According to rVV10, InAlO3 (Cmc2_1, no. 36) has a hole mass (harmonic mean over directions) of 1.836 m_e, a shear modulus (Hill average) of 40.68 GPa, a Young's modulus (Hill average) of 102.4 GPa and a Poisson's ratio (Hill average) of 0.259. At the r²SCAN+D3(BJ) level, AuS2I (C2221) (remark: doubtful: two programs disagree under rVV10) shows a hole mass (harmonic mean over directions) of 0.731 m_e. At the r²SCAN level, Cd3Zn3S2Se4 (P3m1, no. 156) shows a hole mass (harmonic mean over directions) of 0.368 m_e. At the PBEsol level, Lu2NbPO8 (P-42m, no. 111) (remark: doubtful) shows a hole mass (harmonic mean over directions) of 2.354 m_e. According to r²SCAN, BeHgSi2P4 (I-4, no. 82) has a hole mass (harmonic mean over directions) of 0.292 m_e. At the PBEsol level, LiYS2 (P3m1, no. 156) shows a hole mass (harmonic mean over directions) of 0.570 m_e, a shear modulus (Hill average) of 14.24 GPa, a Young's modulus (Hill average) of 38.87 GPa, an elastic constant C11 of 102.9 GPa and an elastic constant C12 of 28.55 GPa. According to optB88-vdW, ZnSb2S (R3m) has a hole mass (harmonic mean over directions) of 0.134 m_e. According to PBEsol, YAlF6 (Fm-3m, no. 225) (remark: doubtful) has a hole mass (harmonic mean over directions) of 3.772 m_e.